Calculated properties

r²SCAN+rVV10 gives Ru4Ag2CuNi5 (space group Cm) (Cm order with 22% unlike pairs) (remark: doubtful: it includes the strain energy of another functional's geometry) an energy per atom referenced to the Cm-ordered phase with 44% unlike pairs of -1.303 meV/atom. LDA predicts that ordered InSe1.25S0.75 (space group Cm) (Cm order with 33% unlike pairs) (remark: doubtful: it includes the strain energy of another functional's geometry) has an energy per atom referenced to the Cm-ordered phase with 44% unlike pairs of -0.581 meV/atom. HSE predicts that B2SbAs (space group P3m1) has an energy per atom referenced to the Cm-ordered phase with 44% unlike pairs of 10.65 meV/atom. PBEsol+D3(BJ) gives Ga2AlP3 (space group Cm) (Cm order with 50% unlike pairs) an energy per atom referenced to the Cm-ordered phase with 44% unlike pairs of 0.205 meV/atom.